First-principles data

WMo in Cmmm, (100) surface, 11.1 Å film | SevenNet-0 (machine-learned potential) | specific surface energy 4.25 J m⁻²
stishovite (SiO2) in P4_2/mnm, (110) face, 11.9 Å film | PBE+D3 (remark: doubtful: it includes the strain energy of another functional's geometry) | specific surface energy 1.57 J m⁻² [experiment: SiO2 (amorphous): mean surface energy = 0.26 J/m² (296 K, total surface energy, anhydrous, heat of solution)]
zinc blende InP, (110) face, 10.4 Å film | MACE-MPA-0 (machine-learned potential) | specific surface energy 0.57 J m⁻² [experiment: surface energy = 0.86 J/m² (single crystal, (110) face, indentation bend fracture)]
Hf2S in P63/mmc, (10-10) surface, 8.7 Å film | GGA-PBEsol | specific surface energy 2.25 J m⁻²
MnP-type ZrTe, (100) face, 11.1 Å film | PET-OMat-S (machine-learned potential) | specific surface energy 1.22 J m⁻²
ordered Zr0.25Ti0.75N in R-3m, (11-20) face, 6.1 Å film | PET-MAD-S 1.6 (machine-learned potential) | specific surface energy 2.93 J m⁻²
rock salt LiCl, (110) face, 10.7 Å film | GGA-PBEsol | specific surface energy 0.37 J m⁻²
SrPtIn2 in Cmcm, (001) face, 3.9 Å film | MACE-MPA-0 (machine-learned potential) | specific surface energy 0.75 J m⁻²
SiC in P6_3/mmc, (10-10) face, 9.9 Å film | DFT-LDA (remark: doubtful: it includes the strain energy of another functional's geometry) | specific surface energy 3.47 J m⁻² [experiment: SiC (phase not stated): mean surface energy = 2.8 J/m² (ceramic)]
vacancy-ordered double perovskite Cs2MoCl6 in Fm-3m, (111) surface, 12.2 Å film | r²SCAN (remark: doubtful: it includes the strain energy of another functional's geometry) | specific surface energy 0.05 J m⁻²
AgO in P4_2/mmc, (101) face, 8.3 Å film | GGA-PBEsol | specific surface energy 0.56 J m⁻²
Al2PAs in R3m, (11-20) surface, 7.9 Å film | PBE+D4 | specific surface energy 1.01 J m⁻²
CuO in P42/mmc, (101) surface, 10.1 Å film | PBE+D3(BJ) (remark: doubtful: it includes the strain energy of another functional's geometry) | specific surface energy 0.97 J m⁻²
anatase HfO2, (100) face, 4.0 Å film | MACE-MPA-0 (machine-learned potential) | specific surface energy 0.87 J m⁻²
NiCr2Te4 in C2/m, (001) surface, 11.9 Å film | r²SCAN (remark: doubtful: it includes the strain energy of another functional's geometry) | specific surface energy 0.92 J m⁻²
Ti2GaSi in Pmc21, (010) surface, 15.3 Å film | GGA-PBE | specific surface energy 2.10 J m⁻²
ZrNF in F-43m, (110) face, 7.3 Å film | SevenNet-0+D3(BJ) (machine-learned potential) | specific surface energy 0.82 J m⁻²
ScCu3In2O6 in C2/m, (010) face, 14.8 Å film | r2SCAN+D3(BJ)-ATM | specific surface energy 1.21 J m⁻²
SnGeO4 in Cmmm, (100) surface, 6.5 Å film | rigid-ion Morse (force field) | specific surface energy 2.00 J m⁻²
ZrNiGe2 in Pmn2_1, (100) face, 7.8 Å film | GGA-PBEsol | specific surface energy 1.42 J m⁻²
W4Ag in I4/mmm, (110) surface, 9.1 Å film | MACE-MPA-0 (machine-learned potential) | specific surface energy 2.21 J m⁻²
delta-HfN, (001) face, 6.7 Å film | DFT-LDA (remark: doubtful: it includes the strain energy of another functional's geometry) | specific surface energy 1.91 J m⁻²
chalcopyrite MgSnAs2, (110) face, 8.7 Å film | GGA-PBE | specific surface energy 0.54 J m⁻²
ordered TiSi0.5Ge0.5 in Pmn2_1, (100) face, 9.2 Å film | LDA (VWN) (remark: doubtful: it includes the strain energy of another functional's geometry) | specific surface energy 2.05 J m⁻²